DFT results

At the PBEsol+U level, CuO3Sc (space group R-3c, #167) (in the unit cell of GdCuO3) shows a density of states N(E) averaged over approximately EF ± 0.2 eV of 0.320 states/eV per atom. At the rev-vdW-DF2 level, HfS6VZr (space group R3, #146) shows a volume per atom of 20 Å^3/atom. According to TM, Mn2S4Ta (space group C2/m, #12) has a calculated VBM–CBM gap of 0.0 eV. At the PET-OMat-S (machine-learned potential) level, Co4Mo2TaTi (space group P-4m2, #115) (remark: without LO-TO splitting) shows an ω_max(Γ) of 257 cm^-1. According to rSCAN, RbSc2Se4Tl (space group P-6m2, #187) has a hole effective mass (harmonic mean over directions) of 0.590 m_e. According to r²SCAN, Au3Ni3Sn2 (space group Pm, #6) ((001)-plane biaxial strain: +1.6%) (remark: doubtful: two programs disagree under PBEsol) has a distance from Sn to its farthest first-shell neighbor of 3.163 angstrom. According to PET-OMat-S (machine-learned potential), TiNbCo5Ni (space group Pmm2) has a lowest Γ-point phonon frequency excluding acoustic modes (imaginary reported as negative) of 154.7 cm^-1. According to MACE-MPA-0 (machine-learned potential), Al4Cu2Fe (space group I4/mmm, #139) has a formation energy per atom of -0.3 eV per atom. According to GGA-PBEsol, Co5Ga4Al (space group P4/mmm) (+0.75% uniaxial strain along [110]) has a strain energy of 0.562 meV per atom and a uniaxial stress σ (positive in tension) of 1.831 GPa. According to BEEF-vdW, CdCo6Mn5 (space group Cmmm, #65) has a density of states N(E) averaged over approximately EF ± 0.4 eV of 0.873 states/eV per atom, an electron spin polarization in an energy window around EF of 51.06 % and a largest single-site spin moment (m_max) of 3.014 μ_B. According to DFT-LDA, zinc-blende manganese(II) telluride ((111)-plane biaxial strain: +0.75%) has a net spin moment of 2.3 μB per atom. According to HSE, Ag4BrCl2I (space group Ama2, #40) has an energy difference ΔE with respect to the I-4 ordered configuration of 5.895 meV per atom. According to r²SCAN, AlInP2 (space group P3m1, #156) has a volume per atom of 23 Å^3/atom. According to AK13, KLiNb2S6 (space group R3, #146) (remark: doubtful) has an average electron effective mass of 2.74 m_e. According to HSE, C2HfSiV3 (space group Cmcm, #63) has a formation energy per atom of -0.7 eV per atom. At the GGA-PBEsol level, FrK2NbO4 (space group I-42m, #121) (strained +1.5% in shear between [110] and [001]) shows an average electron effective mass of 0.51 m_e. At the r²SCAN level, U3Si (space group I4/mcm) shows a density of states N(E) averaged over approximately EF ± 0.2 eV of 1.847 states/eV per atom. According to GFN1-xTB (tight binding), Ag9Cu (space group C2/m, #12) (under 8 GPa pressure) has a volume per atom of 17 Å^3/atom. At the HSE level, WY2 (space group I4/mmm, #139) (under 8 GPa pressure) shows a density of states N(E) averaged over approximately EF ± 0.2 eV of 1.143 states/eV per atom and a Fermi-surface average of vF of 3.772 10⁵ m/s. According to r2SCAN+D3(BJ), AlNb3TiW3 (space group R3, #146) (ε_[11-20] = +1.5%, uniaxial) has a density of states N(E) averaged over approximately EF ± 0.2 eV of 0.558 states/eV per atom. At the EAM (force field) level, tantalum metal (Ta) (space group Im-3m, #229) (strained +3.38% in shear between [001] and [110]) shows a strain energy of 5.657 meV per atom and a τ of 3.010 GPa. At the GGA-PBEsol level, NbFeIrNi (space group Pmmm) shows a calculated VBM–CBM gap of 0.0 eV. According to GGA-PBEsol, potassium ferrate(VI) (K2FeO4) (space group Cmcm, #63) (remark: doubtful) has an average electron effective mass of 5.14 m_e. At the SevenNet-l3i5 (machine-learned potential) level, B3Cr (space group R-3m, #166) shows a formation energy per atom of -0.3 eV per atom. At the GGA-PBEsol level, CdPb2S2Se (space group C2, #5) (remark: doubtful) shows an average electron effective mass of 0.18 m_e. At the GGA-PBEsol level, Cu2F6Li (space group P321, #150) shows a density of states N(E) averaged over approximately EF ± 0.2 eV of 0.459 states/eV per atom, an electron spin polarization in an energy window around EF of 8.34 % and a largest single-site spin moment (m_max) of 0.324 μ_B. At the TM level, AuIn2 (space group Fm-3m) (+3% biaxial strain in the (110) plane, other dimensions held) (remark: doubtful) shows a strain energy of 19.00 meV per atom. According to r²SCAN, Ag5Pt3 (space group Cmmm, #65) has a density of states N(E) averaged over approximately EF ± 0.2 eV of 0.412 states/eV per atom. At the HSE level, AlPbY4Zn4 (space group P4/m, #83) shows a density of states N(E) averaged over approximately EF ± 0.2 eV of 0.391 states/eV per atom. According to Tersoff (force field), 4H-Ge (space group P63/mmc) (+3% shear strain between [11-20] and [1-100]) has a strain energy of 3.711 meV per atom and a τ of 1.743 GPa. At the GGA-PBEsol level, As4Ga7P3 (space group R3m, #160) shows a volume per atom of 22 Å^3/atom. According to SCAN, Ba2O5P2 (space group P4/mmm, #123) has a calculated VBM–CBM gap of 0.0 eV.